Simulation summary

4H-silicon carbide [P6_3mc, hexagonal], C_Si–V_Si center, on the hexagonal site of Si and the quasi-cubic site of Si, net spin 2 μB at charge -2 and 1 μB at charge -3 by HSE (remark: the spin is unsure; such values missed their lab check) => PL FWHM (0 K, hole capture, initial charge -3) 0.34 eV
monoclinic zirconia [P2_1/c, monoclinic], Zr_i, net spin 0 μB at charge +4 and 1 μB at charge +3 by r²SCAN (remark: the host also self-traps holes; such values missed their lab check) => PL FWHM (0 K, hole capture, initial charge +3) 0.50 eV
silicon-I, Zn_Si–Cr_i center, net spin 4 μB at charge 0 and 5 μB at charge -1 by DD-r2SCAN (remark: such values missed their lab check) => emission FWHM at 0 K for electron capture in charge state 0 0.09 eV, PL FWHM (0 K, hole capture, initial charge -1) 0.10 eV
α-alumina [R-3c, rhombohedral], Fe_i, net spin 3 μB at charge +1 and 2 μB at charge 0 by HSE (remark: such values missed their lab check) => PL FWHM (0 K, hole capture, initial charge 0) 0.77 eV
wurtzite aluminum nitride [P6_3mc, hexagonal], Pt_Al, net spin 2 μB at charge -1 and 1 μB at charge -2 by HISS (remark: such values missed their lab check) => emission FWHM at 0 K for electron capture in charge state -1 0.38 eV, PL FWHM (0 K, hole capture, initial charge -2) 0.42 eV
monoclinic HfO2 [P21/c], interstitial Ni, net spin 0 μB at charge 0 and 1 μB at charge -1 by r²SCAN (remark: one charge is never the lowest (negative U); one charge would lose its carrier to a band; the host also self-traps holes; such values missed their lab check) => PL FWHM (0 K, hole capture, initial charge -1) 0.52 eV
β-silicon nitride, Ge_Si–Hf_Si center, net spin 1 μB at charge -1 and 0 μB at charge -2, in a metastable form at charge -2 by DD-r2SCAN (remark: one charge is never the lowest (negative U); such values missed their lab check) => PL FWHM (0 K, hole capture, initial charge -2) 0.77 eV